Simulation summary

Compound, Space group, Functional, Magnetic moment per atom [μB/atom]
Cd(NH3)2Br2, "Cmcm, No. 63", r2SCAN+rVV10, 0.00